Task: estimate the r2SCAN meta-GGA result for Nb-site Mo (next to 6 Nb and 2 Ti) in TiNb<sub>8</sub> in I4/mmm (1-in-24 replacement).
Answer: unit-cell parameter a 9.871 Å, length of lattice vector c 3.290 Å, avg. dopant–NN distance (8 neighbors) 2.785 Å and ΔV/V (per-atom volumes) -0.559 %

Q: What does r2SCAN meta-GGA give for ZrNiGe in P6<sub>3</sub>mc?
A: The unit-cell parameter a is 4.091 Å, the length of lattice vector c is 6.573 Å, the mass per unit volume is 7.759 g cm⁻³, the average nearest-neighbour interatomic distance is 2.501 Å and the shortest nearest-neighbor distance is 2.450 Å.

Task: estimate the r2SCAN meta-GGA result for Ge-site Pb (site 2 of 2) in SrCaRh<sub>2</sub>Ge<sub>2</sub> in P4mm (Pb doping level: 25%).
Answer: unit-cell parameter a 4.305 Å, avg. dopant–NN distance (4 neighbors) 2.744 Å and ΔV/V (per-atom volumes) 3.368 %

Q: What does rVV10 give for Mo-site Ce in 2H-molybdenum disulfide in P6<sub>3</sub>/mmc (1-in-8 replacement)?
A: The unit-cell parameter a is 3.304 Å, the length of lattice vector c is 12.30 Å, the avg. dopant–NN distance (6 neighbors) is 2.643 Å and the ΔV/V (per-atom volumes) is 4.595 %.